Simulation summary

Q: What does MACE-MPA-0+D3(BJ) (machine-learned potential) give for ordered Cs0.5Rb0.5AuO2 (Amm2) (remark: doubtful: it relaxed to a cell whose proportions differ from the given one's by over 8%)?
A: The G_VRH is 15.23 GPa, the Young's modulus (Voigt–Reuss–Hill average) is 40.03 GPa, the Poisson's ratio (Voigt–Reuss–Hill average) is 0.314, the longitudinal sound velocity v_l (polycrystalline) is 3.039 km s⁻¹, the polycrystalline transverse sound velocity is 1.582 km s⁻¹ and the Debye temperature (elastic) is 185.2 K.

Task: estimate the PET-MAD-S 1.6 (machine-learned potential) result for Ti5Al2C3 (R-3m) (-1.5% isotropic strain within the (0001) plane).
Answer: V/N 12.9 A^3/atom

Task: estimate the HSE06 result for Al3As2Sb (Imm2) (+0.8% uniaxial strain parallel to [100]).
Answer: calculated band gap 1.78 eV

Q: What does GGA-PBE give for ordered In0.5Al0.5N (R-3m)?
A: The calculated minimum direct band gap is 2.361 eV.
When In0.5Al0.5N (alloy, wurtzite, P63mc) is measured, the optical gap is 2.56 eV (film, sputtered on sapphire, degenerate n-type 10^20-10^21 cm-3, Burstein-Moss shifted).

Task: estimate the SevenNet-0+D3(BJ) (machine-learned potential) result for Li6LaYP4 (P2/m).
Answer: wavenumber of the lowest-lying optical phonon at the Brillouin zone centre (negative if imaginary) 90.38 cm-1

Q: What does HSE06@PBE give for In2GaP3 (Imm2) (-0.8% uniaxial strain parallel to [010])?
A: The calculated band gap is 1.66 eV.

Q: What does GGA-PBE give for ordered Nb0.5Ta0.5N (P-6m2) (-0.5% isotropic strain within the (0001) plane)?
A: The a-axis lattice constant is 2.961 Å, the length of lattice vector c is 16.84 Å, the mass density is 11.76 g/cm3, the mean nearest-neighbor separation is 2.207 Å, the shortest center-to-vertex distance in the Ta coordination polyhedron is 2.204 Å and the maximum first-shell bond length around tantalum is 2.220 Å.

Task: estimate the r2SCAN+D3(BJ) result for CaFCl (P4/nmm) (remark: doubtful).
Answer: m_h* (harmonic average over directions) 6.258 m_e